Computed values

* amorphous In-Ga-O with In:Ga = 3:1, O atom (bonded to 4 In; 3.91 Å from the defect) at an O vacancy holding one H (charge +1; as H on metal; the missing O was bonded to 3 In and 1 Ga; nearest metals In at 2.1 Å, Ga at 2.2 Å, In at 2.2 Å, In at 2.5 Å and In at 3.4 Å): HSE06 on r²SCAN geometries (remark: such values missed their lab check; a learned potential made the glass) quadrupole coupling C_Q of ¹⁷O -1.44 MHz
* amorphous mixed oxide of indium, gallium and zinc in the atomic proportions 2:1:3, O atom (bonded to 2 In, 1 Ga and 1 Zn; 3.02 Å from the defect) at interstitial H (charge -1; as a hydroxyl; nearest metals Zn at 2.5 Å, Zn at 2.5 Å, In at 2.7 Å, Ga at 2.7 Å and Zn at 3.2 Å): HSE06 on r²SCAN geometries (remark: such values missed their lab check; a learned potential made the glass; it may ionize in a larger cell; metals trap two of the electrons, and in HSE06 such forms are almost never as stable as charge +1) quadrupole coupling C_Q of ¹⁷O 3.11 MHz